DFT results

Within RPBE + transition-state theory with a kT/h prefactor, a regular Si-O bond near the interface of nitrided SiO2 on Si(001) (0.9 Å into the amorphous SiO2 from interface 1, total charge 0, reaction: among the atoms of Si-O + HF, a step that breaks F-H and forms Si-F and O-H) (remark: one path at one site in one model; a more direct path may be much lower; not checked against measurements) is found to have a log10(k_f/s⁻¹) with zero-point energy correction at 125 °C of -10.1, a log10(k_f/s⁻¹) with zero-point energy correction at 400 °C of -0.5, a decadic logarithm of the ZPVE-corrected rate constant of the reverse reaction in s⁻¹ at 125 °C of 6.1 and a decadic logarithm of the ZPVE-corrected rate constant of the reverse reaction in s⁻¹ at 400 °C of 9.1.

a Ga dangling bond (backed by three N) near the interface of SiO2 on the polar faces of Al0.25Ga0.75N (0.6 Å into the Al0.25Ga0.75N from interface 1, the metal face, (0001), of Al0.25Ga0.75N against SiO2, total charge 0, reaction: Ga-H + H′2 → Ga-H′ + HH′) was studied in HISS + transition-state theory with a kT/h prefactor (remark: one path at one site in one model; more than one step, with one saddle converged; not checked against measurements), where its log10(k_f/s⁻¹) with zero-point energy correction at 125 °C equals 4.8, its log10(k_f/s⁻¹) with zero-point energy correction at 400 °C equals 8.3, its decadic logarithm of the ZPVE-corrected rate constant of the reverse reaction in s⁻¹ at 125 °C equals 4.8 and its decadic logarithm of the ZPVE-corrected rate constant of the reverse reaction in s⁻¹ at 400 °C equals 8.3.

trivalent Si center back-bonded to two Si atoms and one O atom near the Si(001)/HfSiO4 interface (0.6 Å into the Si from interface 2, the lower (001) face of Si against HfSiO4, total charge -1, reaction: Si-H + H in a bond of the channel → bare Si + H2) was studied in r²SCAN + transition-state theory with a kT/h prefactor (remark: one path at one site in one model; the bonds that change differ from those named; the same calculation in HSE06 missed its lab check), where its log10(k_f/s⁻¹) with zero-point energy correction at 125 °C equals -1.1, its log10(k_f/s⁻¹) with zero-point energy correction at 400 °C equals 4.8, its decadic logarithm of the ZPVE-corrected rate constant of the reverse reaction in s⁻¹ at 125 °C equals 8.2 and its decadic logarithm of the ZPVE-corrected rate constant of the reverse reaction in s⁻¹ at 400 °C equals 10.3.